DFT (PBE) predicts that Al2AsSb (R3m) (+1% biaxial strain in the (11-20) plane) has an E_strained − E_unstrained of 1.858 meV per atom and an average in-plane normal stress (+ tensile, − compressive) of 1.153 GPa.
PET-MAD-S 1.6 (machine-learned potential) gives CsTe2O6 (R-3m, No. 166) (+1% biaxial strain in the (11-20) plane) (remark: doubtful) an E_strained − E_unstrained of 2.499 meV per atom and an average in-plane normal stress (+ tensile, − compressive) of 2.476 GPa.
PET-OMat-S (machine-learned potential) predicts that InAl2N3 (Cmc21, No. 36) (+1.5% uniaxial strain along [001]) has an E_strained − E_unstrained of 1.963 meV per atom and a uniaxial tensile stress (negative in compression) of 3.485 GPa.
PET-OMAD-S (machine-learned potential) predicts that In4BP5 (Cm) (+2% biaxial strain in the (001) plane) has an E_strained − E_unstrained of 6.671 meV per atom and an average in-plane normal stress (+ tensile, − compressive) of 2.366 GPa.
DFT-LDA gives Tl2Ga2SeTe3 (Fmm2, No. 42) (+2% biaxial strain in the (100) plane) an E_strained − E_unstrained of 4.050 meV per atom and an average in-plane normal stress (+ tensile, − compressive) of 1.113 GPa.
PET-OMAD-S (machine-learned potential) predicts that HfZrV2Si2Ge2 (Pmm2, No. 25) (-2.25% uniaxial strain along [001], other dimensions held) has an E_strained − E_unstrained of 3.979 meV per atom and a uniaxial tensile stress (negative in compression) of -3.694 GPa.
DFT (PBE) gives Cs2PtC2 (P-3m1, No. 164) (-2.25% biaxial strain in the (10-10) plane, other dimensions held) an E_strained − E_unstrained of 16.57 meV per atom and an average in-plane normal stress (+ tensile, − compressive) of -4.013 GPa.
DFT (PBEsol) predicts that Pb4SnSe5 (I4/mmm, No. 139) (-3% biaxial strain in the (001) plane) has an E_strained − E_unstrained of 25.80 meV per atom and an average in-plane normal stress (+ tensile, − compressive) of -5.308 GPa.
revPBE gives zinc-blende GaAs (F-43m) (-3% biaxial strain in the (001) plane) an E_strained − E_unstrained of 15.09 meV per atom and an average in-plane normal stress (+ tensile, − compressive) of -3.424 GPa.
DFT (PBEsol) gives cubic ZnS (+1% biaxial strain in the (111) plane, other dimensions held) an E_strained − E_unstrained of 2.098 meV per atom and an average in-plane normal stress (+ tensile, − compressive) of 1.825 GPa.
Stillinger-Weber (force field) gives a 2D sheet of WMoTe4 (-0.8% biaxial strain in its plane) an E_strained − E_unstrained of 1.568 meV per atom and an avg. in-plane σ_2D (tension > 0) of -0.867 N/m.
DFT (PBEsol) gives tetragonal NbRu (-1.2% uniaxial strain along [110]) (remark: doubtful) an E_strained − E_unstrained of 1.248 meV per atom.
SevenNet-0 (machine-learned potential) gives Si2SnGe (P31m, No. 157) (-3% biaxial strain in the (0001) plane) an E_strained − E_unstrained of 15.11 meV per atom and an average in-plane normal stress (+ tensile, − compressive) of -3.378 GPa.
MEAM (force field) gives 24R-SiC (+2.4% biaxial strain in the (10-10) plane, other dimensions held) an E_strained − E_unstrained of 19.69 meV per atom and an average in-plane normal stress (+ tensile, − compressive) of 12.11 GPa.
PET-MAD-S 1.6 (machine-learned potential) predicts that SnGe5N8 (Pm, No. 6) (-2.4% biaxial strain in the (001) plane) has an E_strained − E_unstrained of 13.66 meV per atom and an average in-plane normal stress (+ tensile, − compressive) of -7.256 GPa.
PET-MAD-S 1.6 (machine-learned potential) gives BaSrTi2O6 (Pmm2, No. 25) (+0.8% uniaxial strain along [001]) an E_strained − E_unstrained of 0.443 meV per atom and a uniaxial tensile stress (negative in compression) of 1.435 GPa.